DFT results

zinc-blende CdTe [F-43m], As on Te's site next to interstitial H, charge 0, C3v symmetry, local vibrational mode: the 2nd highest of 3, a bend or wag of H across its bond to As, 2-fold degenerate
functional: PBEsol at r²SCAN's lattice
vibrational wavenumber in the harmonic approximation using a cell with 64 sites and a single k point: 442 cm⁻¹

the gas-phase dissociative ionization e⁻ + Co(CO)(NO)(N2) → Co(CO)(N2) + NO⁺ + 2 e⁻
functional: PBE0-D3(BJ)//ωB97X-D3(BJ)
remark: not checked against measurements; the double hybrid and the other functionals disagree
thermodynamic threshold energy at 0 K: 11.26 eV

process e⁻ + Mo(CO)5(PF3) → Mo(CO)5⁻ + PF3 (DEA, gas phase)
functional: ωB97M-V//ωB97X-D3(BJ)
remark: not checked against measurements
thermodynamic threshold energy at 0 K: -0.18 eV

amorphous InGaZnO_x (In/Ga/Zn molar ratio 1/2/1), O atom (bonded to 1 In and 2 Ga; 2.64 Å from the defect) at interstitial H (charge +1; as a hydroxyl; nearest metals Ga at 2.4 Å, Ga at 2.4 Å, Zn at 2.4 Å, Ga at 2.7 Å and Zn at 2.8 Å)
functional: r²SCAN
remark: not checked against measurements; a learned potential made the glass; without the cell's charged background, about 0.2 eV higher per unit of positive charge; with the core hole its sign may differ
initial-state O 1s core-level binding energy shift relative to the O average in the defect-free film: -0.03 eV
defect-induced initial-state shift in the O 1s binding energy of the same atom: 0.05 eV

HfZrO4 [Pc], Ga on Hf's site, polar orthorhombic phase, Hf and Zr in alternate (001) planes, charge 0, spin 1/2, about C1 symmetry
functional: r²SCAN on HSE06 geometries
remark: a lower, rearranged state exists
sum of Ga atomic spin populations: -0.01 electrons
sum of Hf atomic spin populations: -0.01 electrons
sum of O atomic spin populations: 1.04 electrons
sum of Zr atomic spin populations: -0.02 electrons

amorphous InGaZnO_x (In/Ga/Zn molar ratio 2/1/1), O atom (bonded to 1 In, 1 Ga and 1 Zn; 2.22 Å from the defect) at an O vacancy (charge +2; the missing O was bonded to 3 In and 1 Zn; nearest metals In at 2.1 Å, In at 2.4 Å, Zn at 2.5 Å, In at 2.8 Å and Zn at 3.1 Å)
functional: r²SCAN
remark: such values missed their lab check; a learned potential made the glass; includes a lasting rearrangement of the glass
¹⁷O C_Q: 5.08 MHz
EFG asymmetry parameter η: 0.61

methylated amorphous SiO2 (a model of SiOCH), with 2.8 Si-CH3 and 1.4 OH per nm², tricarbonyl(trimethylenemethane)ruthenium adsorbed on a full inhibitor layer of octylphosphonic acid (bound by OctPO3H2 + OH* → PC8H18O3* + H2O; 0.7 per nm²), 1.45 nm² cell
functional: transition-state theory on optB88-vdW//r²SCAN+rVV10
remark: not checked against measurements; one patch of a glass that a learned potential made; the slab may have a lower form; with estimated vibrations
Arrhenius E_a for molecular desorption at 250 °C: 0.76 eV
log10 of the rate coefficient for molecular desorption in s⁻¹ at 150 °C: 8.4
log10 of the rate coefficient for molecular desorption in s⁻¹ at 250 °C: 10.2
log10 of the rate coefficient for molecular desorption in s⁻¹ at 350 °C: 11.4

the first transition state in the aqueous cleavage of the Si-O bond of Si(OH)2(O⁻)-OSiH3 (a cluster model of SiO2 in an alkali) by acid hydrolysis with H3O⁺, 3 further explicit waters, etchant at 1 mol/L, associative path; at this point: Si-O forms
functional: B3LYP-D4/C-PCM
Si–O distance to the leaving group: 1.673 angstrom
imaginary frequency (absolute value): 106 cm⁻¹
Si-O distance (forming bond): 2.219 angstrom
angle between the forming bond and the leaving-group bond: 178 deg

polar orthorhombic Hf0.5Zr0.5O2 (space group 29) with cation-site Sb at 12.5% and compensating O vacancies on 3.12% of the O sublattice, stress-free, one Hf14Zr14Sb4O62 SQS, monodomain, 1 = long axis, 3 = polarization direction with fluorite as the nonpolar reference
functional: r²SCAN+rVV10
remark: functionals disagree widely
clamped-ion e33: 0.63 C m⁻²
e33 − e33^(0), with e33^(0) the clamped-ion term: -2.69 C m⁻²

In-substituted wurtzite GaN (50% cation-site substitution), zero stress, one Ga24In24N48 special quasirandom structure (SQS)
functional: r²SCAN+rVV10
mean basal-plane Born effective charge of Ga (⊥ c): 2.72 e
mean Z*_∥(Ga), parallel to c: 2.85 e
mean basal-plane Born effective charge of In (⊥ c): 2.81 e
mean Z*_∥(In), parallel to c: 2.98 e
mean basal-plane Born effective charge of N (⊥ c): -2.77 e
mean Z*_∥(N), parallel to c: -2.91 e

amorphous In-Ga-Zn oxide (In:Ga:Zn = 1:3:2), O atom (bonded to 1 In, 1 Ga and 2 Zn; 3.06 Å from the defect) at interstitial H (charge +1; as a hydroxyl; nearest metals Zn at 2.4 Å, In at 2.5 Å, In at 2.8 Å, Ga at 2.9 Å and Zn at 2.9 Å)
functional: r²SCAN
remark: such values missed their lab check; a learned potential made the glass
¹⁷O C_Q: 1.33 MHz
EFG asymmetry parameter η: 0.79

Ni3 adsorbed on single-layer 1T-HfS2, energetically preferred flat adsorption geometry
functional: r²SCAN+rVV10
minimum Ni–Ni distance within the cluster: 2.44 angstrom
shortest distance to a surface S atom: 2.13 angstrom
total Bader charge of the cluster: 0.54 e
total Hirshfeld spin moment of the cluster: 0.0 μ_B
binding energy of the cluster to the surface, relative to the free cluster in the same frozen geometry (positive if bound): 8.12 eV

the reaction CpH* → (Cp)* + H* on Co/Si-terminated CoSi2(110)
functional: RPBE//rev-vdW-DF2
energy barrier for the surface reaction from the adsorbed initial state: 1.11 eV
transition-state energy relative to the gas-phase reactant: 0.70 eV

underdense amorphous InGaZnO4 of density 5.53 g/cm³, Zn atom (bonded to 3 O; 3.13 Å from the defect) at an O vacancy (charge +2; the missing O was bonded to 1 Ga and 3 Zn; nearest metals Ga at 2.3 Å, Zn at 2.6 Å, Zn at 3.1 Å, Zn at 3.5 Å and Ga at 3.6 Å)
functional: r²SCAN
remark: such values missed their lab check; a learned potential made the glass
C_Q(⁶⁷Zn): 49.0 MHz
EFG asymmetry parameter η: 0.86

decomposition of surface-bound CH2CHCH2 to surface-bound CH2CCH2 and hydrogen adatom on Mo(111)
functional: RPBE//rev-vdW-DF2
remark: not checked against measurements
reaction energy relative to isolated adsorbed species, without coadsorbate interactions: -0.01 eV

planar-constrained hexagonal h-GaN with 41.7% of the cations replaced by In, zero stress, one Ga28In20N48 special quasirandom structure (SQS)
functional: r²SCAN+rVV10
average Bader charge per Ga atom: 1.67 e
average Bader charge per In atom: 1.63 e
average Bader charge per N atom: -1.65 e